Computed values

DFT (r2SCAN) run on Hf3ZrC2S2 (space group P-3m1) finished: density of states within about 0.4 eV of the Fermi energy = 0.201 states/eV per atom, energy relative to the ordered P3m1 structure = -0.034 meV/atom
DFT (LDA) run on Cu2CdSnTe4 (space group P1) finished: density of states within about 0.4 eV of the Fermi energy = 0.336 states/eV per atom
SOGGA run on ZrSn3S7Te (space group P3m1) finished: density of states within about 0.4 eV of the Fermi energy = 0.197 states/eV per atom
LAK run on Zr3W3C5 (space group Cm), +2% biaxial strain in the (001) plane finished: density of states within about 0.4 eV of the Fermi energy = 0.367 states/eV per atom
DFT (r2SCAN) run on RuCo2IrRh2Al6 (space group Pmm2), Pmm2 order with 50% unlike pairs finished: density of states within about 0.4 eV of the Fermi energy = 0.223 states/eV per atom, relative energy taking the Pmm2 atomic ordering with 33% unlike-species pairs as zero = -1.930 meV/atom
DFT (r2SCAN) run on SrCu2O3 (space group Pmmn) finished: density of states within about 0.4 eV of the Fermi energy = 0.293 states/eV per atom
DFT (r2SCAN) run on Pd8Sn3Pb (space group Pm), -2% uniaxial strain along [100] finished: density of states within about 0.4 eV of the Fermi energy = 0.354 states/eV per atom
DFT (r2SCAN) run on PtFe15 (space group Pm-3m), +0.5% uniaxial strain along [001] finished: density of states within about 0.4 eV of the Fermi energy = 0.608 states/eV per atom, spin polarization ratio near the Fermi energy = -43.48 %, largest atomic spin magnetic moment = 2.704 μB
HSE12 run on Ni12AlAgCu2 (space group P-1) finished: density of states within about 0.4 eV of the Fermi energy = 0.191 states/eV per atom, spin polarization ratio near the Fermi energy = 7.09 %, largest atomic spin magnetic moment = 0.966 μB
DFT (PBEsol) run on CoIn2 (space group Fddd), +1.5% uniaxial strain along [001] finished: density of states within about 0.4 eV of the Fermi energy = 0.959 states/eV per atom, E_strain = 1.943 meV/atom, uniaxial stress (+ tensile, − compressive) = 2.323 GPa
DFT (PBEsol) run on CuPdAu7 (space group P-31m) finished: density of states within about 0.4 eV of the Fermi energy = 0.357 states/eV per atom
r²SCAN+rVV10 run on Fe2OTeCl2 (space group Pmmn), at 1 GPa finished: density of states within about 0.4 eV of the Fermi energy = 0.424 states/eV per atom, spin polarization ratio near the Fermi energy = -10.95 %
HLE17 run on ZrNiRh2 (space group Pmmm) finished: density of states within about 0.4 eV of the Fermi energy = 1.030 states/eV per atom
DFT (PBEsol) run on Pb3Fe2O4Cl2 (space group I4/mmm) finished: density of states within about 0.4 eV of the Fermi energy = 0.405 states/eV per atom, spin polarization ratio near the Fermi energy = -71.13 %, largest atomic spin magnetic moment = 2.857 μB
DFT (PBEsol) run on HfTi2VO8 (space group C222), -0.8% biaxial strain in the (100) plane finished: density of states within about 0.4 eV of the Fermi energy = 0.328 states/eV per atom, spin polarization ratio near the Fermi energy = 86.46 %, largest atomic spin magnetic moment = 0.879 μB, E_strain = 1.069 meV/atom, half-trace of the in-plane stress tensor (compression negative) = -1.625 GPa
DFT (r2SCAN) run on Ga7N3As4 (space group R3m), at 16 GPa finished: density of states within about 0.4 eV of the Fermi energy = 0.060 states/eV per atom
rev-vdW-DF2 run on TaTi4S7Se3 (space group P3m1), on the lattice of TaSn4S7Se3 finished: density of states within about 0.4 eV of the Fermi energy = 0.605 states/eV per atom
N12-SX run on ZrTiSi4 (space group P-1), +4.5% shear strain between [100] and [010] finished: density of states within about 0.4 eV of the Fermi energy = 0.235 states/eV per atom
DFT (r2SCAN) run on TaFePd4 (space group Cmmm) finished: density of states within about 0.4 eV of the Fermi energy = 0.573 states/eV per atom, largest atomic spin magnetic moment = 2.826 μB
mBEEF run on MgScTi4Ni6 (space group I4/mmm), -2.4% uniaxial strain along [110], other dimensions held finished: density of states within about 0.4 eV of the Fermi energy = 0.901 states/eV per atom
DFT (PBEsol) run on SrCa2Cr3Ni3P6 (space group F222), at 3 GPa finished: density of states within about 0.4 eV of the Fermi energy = 0.604 states/eV per atom
hybrid DFT (HSE06) run on Mg5Zn (space group Pmma) finished: density of states within about 0.4 eV of the Fermi energy = 0.321 states/eV per atom
DFT (LDA) run on NaCa3Ta2O9 (space group P-3m1), on the lattice of NaBa3Ta2O9 finished: density of states within about 0.4 eV of the Fermi energy = 0.527 states/eV per atom
WC run on PtNiGe2 (space group Pm), +2.4% biaxial strain in the (100) plane finished: density of states within about 0.4 eV of the Fermi energy = 0.317 states/eV per atom